DFT results

Q: What does SevenNet-0 (machine-learned potential) give for tetragonal Ag1 Al1 Ba2 O4 (space group P4/mmm)?
A: The wavenumber of the lowest-lying optical phonon at the Brillouin zone centre (negative if imaginary) is 77.65 1/cm.

Q: What does rVV10 give for triclinic C3 S8 (space group P-1) (pressurized to 4.5 GPa)?
A: The wavenumber of the lowest-lying optical phonon at the Brillouin zone centre (negative if imaginary) is 56.76 1/cm.

Task: estimate the DFT (PBEsol) result for rhombohedral Al1 La1 O6 Sc1 Y1 (space group R3) (biaxially strained by +0.8% in the (0001) plane).
Answer: wavenumber of the lowest-lying optical phonon at the Brillouin zone centre (negative if imaginary) 115.7 1/cm, mean high-frequency relative permittivity 4.717, mean long-wavelength refractive index 2.172 and birefringence Δn (n_e − n_o) -0.104

Task: estimate the PET-OMat-S (machine-learned potential) result for tetragonal Bi3 Fe1 La2 Rh4 (space group P-4m2) (remark: not the ground state).
Answer: wavenumber of the lowest-lying optical phonon at the Brillouin zone centre (negative if imaginary) 39.12 1/cm

Task: estimate the CHGNet 0.3.0 (machine-learned potential) result for wurtzite zinc sulphide (space group P63mc).
Answer: wavenumber of the lowest-lying optical phonon at the Brillouin zone centre (negative if imaginary) 81.65 1/cm

Q: What does PET-OMat-S (machine-learned potential) give for cubic As1 Co1 Ru1 (space group F-43m)?
A: The wavenumber of the lowest-lying optical phonon at the Brillouin zone centre (negative if imaginary) is 181.3 1/cm.

Task: estimate the PET-OMAD-S (machine-learned potential) result for K2ZrBr5Cl (space group I4mm).
Answer: wavenumber of the lowest-lying optical phonon at the Brillouin zone centre (negative if imaginary) -34.41 1/cm

Q: What does PET-OMAD-S (machine-learned potential) give for orthorhombic Mg3 S1 Se2 Te1 Zn1 (space group Amm2)?
A: The wavenumber of the lowest-lying optical phonon at the Brillouin zone centre (negative if imaginary) is 36.15 1/cm.

Q: What does DFT (PBEsol) give for hexagonal B2 Ir3 Pu1 (space group P6/mmm)?
A: The wavenumber of the lowest-lying optical phonon at the Brillouin zone centre (negative if imaginary) is 87.83 1/cm.

Q: What does PET-MAD-S 1.6 (machine-learned potential) give for tetragonal Cd1 Hf1 Mg2 (space group P4/mmm)?
A: The wavenumber of the lowest-lying optical phonon at the Brillouin zone centre (negative if imaginary) is 98.95 1/cm.

Q: What does DFT (PBEsol) give for PbSrAsSbO6 (space group F-43m)?
A: The wavenumber of the lowest-lying optical phonon at the Brillouin zone centre (negative if imaginary) is -149.9 1/cm, the mean high-frequency relative permittivity is 9.035, the mean long-wavelength refractive index is 3.006 and the birefringence Δn (n_e − n_o) is 0.000.

Q: What does MACE-MPA-0 (machine-learned potential) give for tetragonal Ag1 O2 Rb5 Te1 (space group P4/mmm)?
A: The wavenumber of the lowest-lying optical phonon at the Brillouin zone centre (negative if imaginary) is 40.77 1/cm.